First-principles data

[rev-vdW-DF2] a 4-layer stack of GaSe in AbbA CaaC AccA CbbC stacking, sites lettered from the bottom, anions in capitals (remark: not checked against measurements): change in average atomic-site electrostatic potential from layer 1 to layer 2 (numbered from the bottom up) = 37.9 mV, change in average atomic-site electrostatic potential from layer 2 to layer 3 (numbered from the bottom up) = 0.0 mV, change in average atomic-site electrostatic potential from layer 3 to layer 4 (numbered from the bottom up) = -37.9 mV